Simulation summary

* HfSn2S2Se4, neutral vacant Se site (next to 2 Hf and 1 Sn) in a sheet, supercell of 27 atoms: hybrid DFT (HSE06) thickness between the outermost atoms 3.329 angstrom, mean outward relaxation of the nearest neighbours around the defect 0.147 angstrom, largest host-atom relaxation distance 0.516 angstrom
* (111)-oriented Rb2OsF6 surface (space group Fm-3m), 14.9 Å thick: r2SCAN+D3(BJ)-ATM (remark: doubtful: the cells may be in different spin or electronic states, so their differences needn't come from the stated change) surface energy γ 0.08 J/m2
* (110)-oriented Cs2WBr6 surface (space group Fm-3m), 11.2 Å thick: DFT (r2SCAN) surface energy γ 0.12 J/m2
* Ge4Sb4S5Te5 (space group P1), Se substituting for S (site 4 of 5), 1 in 10: SOGGA (remark: doubtful: it includes the strain energy of another functional's geometry) substitutional energy -0.04 eV
* WMoIrRh (space group Pmmm), neutral W vacancy, 32-atom cell, from the pure elements: DFT (PBEsol) defect formation energy 3.29 eV
* (110)-oriented Ti2Nb2CN3 surface (space group P4/mmm), 6.5 Å thick: r2SCAN+D3(BJ) WF 2.86 eV
* HfSi2, slab cut parallel to the (0001) plane, slab thickness of about 11 Å: DFT (r2SCAN) near-Fermi-level density of states (DOS, window half-width ≈ 0.2 eV) 0.361 states/eV per atom
* CaVB4 (space group P6/mmm): BEEF-vdW near-Fermi-level density of states (DOS, window half-width ≈ 0.2 eV) 0.394 states/eV per atom